Calculated properties

| formula | space group | theory | energy difference ΔE with respect to the P63mc phase [meV/atom] |
|---|---|---|---|
| CSi | P4_2/mnm, tetragonal | DFT-LDA | 93.69 |
| CaClNSr | R-3m, rhombohedral | r2SCAN meta-GGA | -4.76 |